First-principles data

| crystal | symmetry | case | functional | remark | result |
|---|---|---|---|---|---|
| InBiO4 | Cmmm | -0.75% biaxial strain in the (001) plane | LDA | - | energy relative to the unstrained cell 1.240 meV/atom; mean in-plane stress, positive in tension -1.753 GPa |
| Mg2AgZn2Hg | C2/m | +1.5% biaxial strain in the (001) plane | PET-OMat-S (machine-learned potential) | - | energy relative to the unstrained cell 2.447 meV/atom; mean in-plane stress, positive in tension 1.317 GPa |
| InGa4AlSb6 | P3m1 | -3% uniaxial strain along [11-20] | r2SCAN | - | energy relative to the unstrained cell 7.332 meV/atom; uniaxial stress, positive in tension -2.635 GPa |
| Zn3Al2S5Se | R3 | -0.5% biaxial strain in the (0001) plane | PBEsol | - | energy relative to the unstrained cell 0.323 meV/atom; mean in-plane stress, positive in tension -0.502 GPa |
| InAl4P4Sb | R3m | +3% uniaxial strain along [11-20] | PBEsol | - | energy relative to the unstrained cell 6.285 meV/atom; uniaxial stress, positive in tension 2.861 GPa |
| LaPtSn | P-6m2 | -2.4% biaxial strain in the (11-20) plane | rMS-RPBEl | doubtful | energy relative to the unstrained cell 7.992 meV/atom |
| MgO2 | Pa-3 | -1% biaxial strain in the (001) plane | r2SCAN | - | energy relative to the unstrained cell 1.816 meV/atom; mean in-plane stress, positive in tension -3.146 GPa |
| GaAl2N3 | Imm2 | +1.5% uniaxial strain along [001], other dimensions held | r2SCAN | - | energy relative to the unstrained cell 2.084 meV/atom; uniaxial stress, positive in tension 4.445 GPa |
| ordered Ge0.75Si0.25 | P3m1 | -2% biaxial strain in the (0001) plane | GFN1-xTB (tight binding) | - | energy relative to the unstrained cell 9.716 meV/atom; mean in-plane stress, positive in tension -3.374 GPa |
| Cs2RbAsF6 | Fm-3m | -0.8% uniaxial strain along [110] | PET-MAD-S 1.6 (machine-learned potential) | - | energy relative to the unstrained cell 0.114 meV/atom; uniaxial stress, positive in tension -0.219 GPa |
| YBi3O4Se2 | Amm2 | -0.5% biaxial strain in the (001) plane | r2SCAN | - | energy relative to the unstrained cell 0.573 meV/atom; mean in-plane stress, positive in tension -1.067 GPa |
| In5PAs4 | I-4m2 | +1.2% biaxial strain in the (001) plane | SOGGA11 | - | energy relative to the unstrained cell 1.141 meV/atom; mean in-plane stress, positive in tension 0.604 GPa |